Computed values

* O-vacancy defect near the interface of an amorphous La₂O₃ film on amorphous SiO₂, 0.3 Å deep in a-SiO₂, measured from interface 1: DFT-HSE06 (remark: one site in one model; a metastable level; this method missed its lab check) transition level above valence band of amorphous La2O3 (+2/+1) 2.77 eV, transition level above valence band of amorphous La2O3 (+1/0) 2.17 eV